With r²SCAN, we obtain for the (110) face of orthorhombic MgY3Pd2CuAl2 (space group Amm2) (7.5 Å film) a work function of 3.26 eV. Calculations on the (11-20) face of hexagonal Ti4AlGeN2 (space group P-6m2) (4.5 Å film) with HSE yield a work function of 3.45 eV. Calculations on the (100) face of monoclinic InGaSSe (space group P2/m) (9.4 Å film) with r²SCAN yield a work function of 4.79 eV. With DFT-LDA, we obtain for the (001) surface of WCr (space group Imma) (8.5 Å film) a work function of 5.08 eV. Calculations on a sheet of HfSbTe4 (space group C2/m) (2 layers) with r²SCAN+rVV10 yield a work function of 5.34 eV. Calculations on the point defect Te_S (next to 1 Mo and 2 Nb) in a sheet of NbMoS2Se2 (1 in 12) with r²SCAN+SOC (remark: doubtful) yield a work function of 5.64 eV. With BLYP, we obtain for the (11-20) face of rhombohedral AlSnS2 (space group R-3m) (8.6 Å film) a work function of 4.98 eV. With vdW-DF2, we obtain for the (100) surface of BaVAs2O8 (space group C2/m) (12.3 Å film) a work function of 6.78 eV. With GGA-PBEsol, we obtain for the (10-10) surface of SrPd2Ga (space group P63/mmc) (11.3 Å film) a work function of 3.44 eV. With HSEsol, we obtain for the (10-10) face of hexagonal MgYAl (space group P63/mmc) (17.4 Å film) a work function of 3.64 eV. With r²SCAN+rVV10, we obtain for the (010) face of orthorhombic HfNiGe (space group Pnma) (7.7 Å film) a work function of 4.46 eV. Calculations on the (311) face of L12 TaIr3 (4.7 Å film) with GGA-PBEsol yield a work function of 4.93 eV. Calculations on the (001) face of orthorhombic YScPd (space group Pnma) (8.3 Å film) with GGA-PBEsol yield a work function of 2.91 eV. With r²SCAN, we obtain for a thin (10-10)-oriented layer of Zr3Mn3Ge2Si (about 11 Å thick (on the ordered crystal's own axes), with Ga for the outermost Ge) a work function of 3.67 eV. With r²SCAN+D3(BJ), we obtain for a nanosheet of monoclinic TiSnSe4 (space group C2/m) (4 layers) a work function of 6.03 eV. With SG4, we obtain for the (010) surface of LaSc2Ga4 (space group Immm) (8.3 Å film) a work function of 3.47 eV. Calculations on the (311) face of fluorite-type PtSn2 (9.7 Å film) with HSE yield a work function of 4.58 eV. With GGA-PBEsol, we obtain for the (110) surface of VRh2Ga (space group P4/mmm) (5.9 Å film) a work function of 4.67 eV. Calculations on a thin (100)-oriented layer of ScHf2Zn9 (about 8 Å thick (on the ordered crystal's own axes), with Ga for the outermost Zn) with GGA-PBEsol yield a work function of 4.17 eV. With r²SCAN, we obtain for the (010) face of orthorhombic La2IrPd (space group Amm2) (7.9 Å film) a work function of 2.75 eV. Calculations on the (10-10) face of hexagonal Ca2Pd6Sb3 (space group P-62m) (19.7 Å film) with HSE yield a work function of 3.94 eV. Calculations on the (010) face of monoclinic Ti4CoAl3 (space group Cm) (7.5 Å film) with HSE yield a work function of 3.62 eV. With r²SCAN, we obtain for the (010) face of monoclinic CoAl2Si2 (space group C2/m) (7.3 Å film) a work function of 4.76 eV. With GGA-PBEsol, we obtain for the (110) face of tetragonal VNi2Al (space group P4/mmm) (3.7 Å film) a work function of 4.51 eV.